Crystal  Space group  Theory  Remark  Result
orthorhombic ZrSc2Pt3Zn3  Amm2, no. 38  HSE  -  N(E) within ~0.2 eV of EF 0.622 states/eV per atom
Sn3Ge5  P-43m  PET-OMat-S (machine-learned potential)  -  E_form 0.04 eV per atom
orthorhombic SrAg2Hg6  Immm, no. 71  GGA-PBEsol  -  V/N 24.3 Å³/atom
Co2AgSi4  R-3m  LAK  doubtful: it includes the strain energy of another functional's geometry  E_form 0.00 eV per atom
monoclinic Sr2Cu6Sn  C2/m, no. 12  GGA-PBEsol  -  N(E) within ~0.2 eV of EF 0.414 states/eV per atom
tetragonal Ru2CuAl4  I4/mmm, no. 139  r²SCAN  -  density 6.267 g/cm^3; average nearest-neighbor distance ⟨dNN⟩ 2.501 Å; a-axis lattice constant 3.230 Å; cell length c 18.98 Å; mean bond length between the Ru site and its 13 nearest neighbours 2.770 Å
cubic Pb3SiO  Pm-3m, no. 221  MACE-MPA-0 (machine-learned potential)  -  polycrystalline longitudinal sound velocity 3.323 km s⁻¹; transverse acoustic velocity vT in polycrystalline form 1.429 km s⁻¹; Debye temperature ΘD from the average sound velocity 164.7 K
Hf2MnFeIr2Al2  P-4m2  GGA-PBEsol  -  lowest zone-center optical phonon frequency (negative if imaginary) 102.7 cm^-1